When the PtGe(101)/Bi2Te3(0001) interface is calculated with r2SCAN+rVV10 (remark: this method failed a lab check: work of separation), the work of separation is 0.829 J m⁻². We ran r2SCAN+rVV10 on the β-MoTe2(001)/PbSe(100) interface (remark: this method failed a lab check: work of separation) and found that its work of separation is 0.378 J m⁻². We ran r2SCAN+rVV10 on the YCo5(11-21)/Sn(110) interface and found that its work of separation is 2.66 J m⁻², its minimum interfacial distance is 2.58 Å and its contact potential difference Φ(film) − Φ(substrate) is -0.528 eV. We ran r2SCAN+rVV10 on a Cu(111) coating on TaN(10−11) (ε-TaN type) and found that its work of separation is 2.81 J m⁻², its work of adhesion (capped at twice the metal surface energy) is 2.81 J m⁻², its equilibrium wetting angle θeq is 59.0 deg and its interfacial separation is 1.59 Å. When the TbTe(100)/Nb3Si2(100) interface, lattice match 2 is calculated with r2SCAN+rVV10, the work of separation is 1.71 J m⁻², the minimum interfacial distance is 2.73 Å and the contact potential difference Φ(film) − Φ(substrate) is 0.0139 eV. When P63/mcm Zr5Al3C(10-10) on Fm-3m CoSi2(111) is calculated with r2SCAN+rVV10, the work of separation is 3.11 J m⁻², the minimum interfacial distance is 2.32 Å and the contact potential difference Φ(film) − Φ(substrate) is -0.654 eV. When the Cu(110)/GdTaO4(001) interface, lattice match 3 is calculated with r2SCAN+rVV10 (remark: this method failed a lab check: work of separation), the work of separation is 1.02 J m⁻². We ran r2SCAN+rVV10 on the HfSiO4(101)/CsICl2(11-20) interface and found that its work of separation is 0.690 J m⁻², its minimum interfacial distance is 2.62 Å and its interfacial dipole shift is 0.477 eV. We ran r2SCAN+rVV10 on the SrTiO3(110)/Sr2Ta2O7(010) interface and found that its work of separation is 1.09 J m⁻², its minimum interfacial distance is 2.38 Å and its interfacial dipole shift is 0.261 eV. When the MgB7(010)/LaLuO3(001) interface is calculated with r2SCAN+rVV10, the work of separation is 2.21 J m⁻², the minimum interfacial distance is 1.44 Å and the interfacial dipole shift is 0.107 eV. We ran r2SCAN+rVV10 on the Pb2ZrTiO6(110) [perovskite (100)]/MgO(100) interface and found that its work of separation is 2.17 J m⁻², its minimum interfacial distance is 2.08 Å and its interfacial dipole shift is 0.287 eV. When the CoSi2(110)/La2Zr2O7(110) interface is calculated with r2SCAN+rVV10 (remark: this method failed a lab check: work of separation), the work of separation is 1.15 J m⁻². We ran r2SCAN+rVV10 on the CaSc2O4(001)/Ho2O2Se(0001) interface and found that its work of separation is 1.39 J m⁻², its minimum interfacial distance is 2.18 Å and its interfacial dipole shift is -0.341 eV. When P-3m1 Ba5Nb4O15(0001) on Pnma Ca2Si(100) is calculated with r2SCAN+rVV10, the work of separation is 1.26 J m⁻², the minimum interfacial distance is 2.25 Å and the interfacial dipole shift is -0.443 eV. When the NbSe2(0001)/TiN(100) interface is calculated with r2SCAN+rVV10, the work of separation is 1.50 J m⁻², the minimum interfacial distance is 2.68 Å and the contact potential difference Φ(film) − Φ(substrate) is 2.93 eV. We ran r2SCAN+rVV10 on F-43m ZnSe(110) on R-3m Bi2Se3(0001), fit 2 and found that its work of separation is 0.199 J m⁻², its minimum interfacial distance is 3.37 Å and its interfacial dipole shift is -0.0351 eV.